According to DFT-HSE06, Gd on Mo's site in 2H-MoSe2 (space group P63/mmc) has a r$_{min}$(Gd–Se), charge state q = 0 of 2.72 Å, a displacement of Gd from the lattice site in charge state 0 of 0.00 Å, a r$_{min}$(Gd–Se), charge state q = -1 of 2.72 Å, a displacement of Gd from the lattice site in charge state -1 of 0.01 Å, a r$_{min}$(Gd–Se), charge state q = -2 of 2.71 Å and a displacement of Gd from the lattice site in charge state -2 of 0.04 Å.